HfTiSSe3 (space group Pm); HISS+SOC; calculated lowest direct bandgap 0.887 eV
(110) HfTi3Cu2 surface (space group P4mm), 4.2 Å slab; HISS; density of states within about 0.2 eV of the Fermi energy 0.933 states/eV per atom
MgO2 (space group Pa-3), (110) surface, 5.1 Å film; mBEEF (remark: doubtful: it includes the strain energy of another functional's geometry); specific surface energy 1.93 J/m^2
La2Al4Sn3Si (space group Amm2); HSE06; calculated electronic band gap 0.00 eV
(010) InBiS2 surface (space group C2/m), 3.7 Å slab; HISS; calculated electronic band gap 1.24 eV
D03 Cu3Al, ruthenium dopant on an aluminum site, 1 out of 8; r²SCAN; lattice parameter a 5.782 Å; average distance from the dopant site to its 8 nearest neighbors 2.527 Å; volumetric strain based on volume per atom 0.007 %
Ti8TaWCo6 (space group I4/mmm); TM (remark: doubtful: it includes the strain energy of another functional's geometry); E_f -0.25 eV/atom
thortveitite (Sc2Si2O7) (space group C2/m), In substituting for Si, 1 in 8; HSE06 (remark: doubtful: it includes the strain energy of another functional's geometry); ΔE_sub 8.00 eV
YSc6InN8 (space group P4/mmm), neutral scandium vacancy (site 2 of 3), 32-atom cell, chemical potentials of the pure elements; PET-OMat-S (machine-learned potential); E_f 8.98 eV
Sc6Ag5Bi (space group C2/m), lutetium dopant on a scandium site (next to 6 Ag, 2 Bi and 6 Sc), 1 out of 12; PET-OMat-S (machine-learned potential); ΔE_sub -0.01 eV
(100) NbTe4 surface (space group P4/mcc), 13.0 Å slab; AM05; electron work function 4.75 eV
(10-11) Eu2O2S surface (space group P-3m1), 5.9 Å slab; r²SCAN; electron work function 2.61 eV
RhCo5Ni (space group R3m); r²SCAN; total magnetic moment per atom 1.53 Bohr magnetons per atom
La4Hf3O12 (space group R-3); PBEsol; calculated electronic band gap 4.25 eV
Ca2Ni3ZnSi4 (space group C222), palladium dopant on a nickel site (4-fold site), 1 out of 9; r²SCAN; lattice parameter a 5.657 Å; length of lattice vector b 5.668 Å; cell length c 9.740 Å; average distance from the dopant site to its 4 nearest neighbors 2.528 Å; volumetric strain based on volume per atom 1.153 %
Ag2ZnSiTe4 (space group I-4), bismuth dopant on a silicon site, 1 out of 5; PBEsol (remark: doubtful); net spin magnetisation per cell 0.320 μB; highest spin magnetic moment among all atomic sites 0.026 μB
(110) WCr surface (space group Pm-3m), 8.5 Å slab; HSE06; calculated electronic band gap 0.00 eV
Ta3Pt4 (space group I4/mmm); r2SCAN+SOC; density of states within about 0.2 eV of the Fermi energy 0.454 states/eV per atom
(010) Hf2Se3 surface (space group P2_1/m), 5.5 Å slab; r²SCAN; average nearest-neighbor distance 2.565 Å; distance between the top and bottom atomic planes of the slab 4.534 Å; minimum distance between any two atoms 2.486 Å
Cu2HgSiSe2Te2 (space group Fmm2); HISS; calculated electronic band gap 1.03 eV
WMoVSe6, neutral selenium vacancy (next to 1 V and 2 W) in a sheet, 27 atoms/cell; r²SCAN; thickness d from the bottommost to the topmost atom 3.416 Å; average displacement of first-nearest-neighbor atoms away from the defect site 0.043 Å; largest atomic shift in the host crystal 0.110 Å
Sc5SeS5 (space group P-1), (010) surface, 16.4 Å film; r²SCAN; specific surface energy 1.53 J/m^2
CrRhNi2 (space group F222), neutral nickel vacancy (site 2 of 2), 32 atoms/cell; r²SCAN (remark: doubtful); average displacement of first-nearest-neighbor atoms away from the defect site -0.016 Å; largest atomic shift in the host crystal 0.045 Å
MgHf2In3 (space group Cmmm); PBEsol; E_f -0.22 eV/atom